Simulation summary

1. second intermediate in the aqueous cleavage of the Si-Si bond of SiH2(OH)-SiH2SiH3 (a cluster model of silicon) by F⁻, 3 further explicit waters, etchant at 1 mol/L, associative path; at this point: with the bond broken and a new group on the center: ωB97M-V/SMD//B3LYP-D4 partial charge on the central Si from IAO population analysis 1.44 e, IAO charge on the leaving Si -0.37 e, Si-F Wiberg bond order (new bond) 0.60
2. third transition state in the aqueous cleavage of the Si-Si bond of SiH(OH)-SiH2 in the ring SiH(OH)(SiH2)3 (a cluster model of amorphous silicon) by F⁻, 3 further explicit waters, etchant at 1 mol/L, associative path; at this point: H transfer: ωB97M-V/SMD//B3LYP-D4 partial charge on the central Si from IAO population analysis 1.25 e, IAO charge on the leaving Si -0.13 e
3. second intermediate in the aqueous cleavage of the Si-Si bond of Si(SiH3)2(OH)-SiH3 (a cluster model of silicon) by two HF, 3 further explicit waters, etchant at 1 mol/L, its parts already together, associative path; at this point: with the bond broken and a new group on the center: ωB97M-V/SMD//B3LYP-D4 partial charge on the central Si from IAO population analysis 1.09 e, IAO charge on the leaving Si -0.20 e, Si-F Wiberg bond order (new bond) 0.59
4. intermediate 2 of the SiH2(OH)-GeH3 + OH⁻ reaction in water (Si–Ge scission, cluster model of SiGe), 3 further explicit waters, etchant at 1 mol/L, associative path; at this point: with the bond broken and a new group on the center: ωB97M-V/SMD//B3LYP-D4 partial charge on the central Si from IAO population analysis 1.38 e, IAO charge on the leaving Ge -0.38 e
5. intermediate formed during Si–Ge scission of SiH(GeH3)(SiH3)-GeH3 (SiGe model cluster) by OH⁻ in water, 3 further explicit waters, etchant at 1 mol/L, direct path with no adduct; at this point: with the bond broken and a new group on the center: ωB97M-V/SMD//B3LYP-D4 partial charge on the central Si from IAO population analysis 0.69 e, IAO charge on the leaving Ge -0.37 e, Si-O Wiberg bond order (new bond) 0.73
6. second transition state in the aqueous cleavage of the Si-Si bond of SiH(OH)-SiH2 in the ring SiH(OH)(SiH2)3 (a cluster model of amorphous silicon) by water, 3 further explicit waters, in pure water, direct path with no adduct; at this point: 2 H transfers: ωB97M-V/SMD//B3LYP-D4 partial charge on the central Si from IAO population analysis 1.22 e, IAO charge on the leaving Si -0.32 e
7. fourth transition state in the aqueous cleavage of the Si-Si bond of SiF3-SiH3 (a cluster model of silicon) by OH⁻, 3 further explicit waters, etchant at 1 mol/L, associative path; at this point: 2 H transfers: ωB97M-V/SMD//B3LYP-D4 partial charge on the central Si from IAO population analysis 2.10 e, IAO charge on the leaving Si -0.29 e
8. third transition state in the aqueous cleavage of the Si-Si bond of SiH2(OH)-Si(SiH3)3 (a cluster model of silicon) by F⁻, 3 further explicit waters, etchant at 1 mol/L, associative path; at this point: H transfer: ωB97M-V/SMD//B3LYP-D4 partial charge on the central Si from IAO population analysis 1.42 e, IAO charge on the leaving Si -0.34 e